DFT (PBEsol) run on monoclinic CsHF (C2/m, No. 12), neutral vacancy on the H sublattice, 24-atom cell, from the pure elements finished: formation energy = 1.96 eV
DFT (PBEsol) run on monoclinic SnGe2 (Cm, No. 8), Ge-site Sb (site 6 of 8), 1 in 24 finished: substitution energy = 0.46 eV
HSE06 hybrid DFT run on Mg4CuZn (I422), (100) surface, 16.4 Å film (remark: doubtful) finished: density of states within about 0.2 eV of the Fermi level = 0.369 states/eV per atom
HSE06 hybrid DFT run on hexagonal Rb2NaAs (P6_3/mmc, No. 194), As-site Sn, 1 in 8 (remark: doubtful: the run may have ended in a false, metastable or unconverged electronic or spin state) finished: calculated gap between filled and empty levels = 0.000 eV, largest spin moment on one atom = 0.463 μB
HISS run on LiNbO3-type LiReO3, neutral vacancy on the Re sublattice, 40-atom cell finished: density of states within about 0.4 eV of the Fermi level = 0.223 states/eV per atom
r2SCAN meta-GGA run on Sr4Au2N (I4/mmm), neutral Au-on-Sr antisite (14-fold site), 35-atom cell, from the pure elements finished: formation energy = 0.84 eV
DFT-LDA run on tetragonal Zr2TiSi2(100) (P4/mbm, No. 127), 13.6 Å film (remark: doubtful: it includes the strain energy of another functional's geometry) finished: surface energy = 2.63 J/m2
r2SCAN meta-GGA run on monoclinic MgZrTiO5(001) (C2/m, No. 12), 10.2 Å film finished: mean distance to the nearest neighbour = 1.921 Å, distance between the film's outermost nuclei = 9.426 Å, shortest distance between two atoms = 1.842 Å